Simulation summary

formula & space group & system & theory & computed VBM–CBM gap [eV] \\
\hline
C$_6$H$_4$ClNO$_2$ & #1 & at 6 GPa & DD-r2SCANH & 4.9 \\
In2Ga2P2AsSb & C2 & - & sX-LDA & 0.5 \\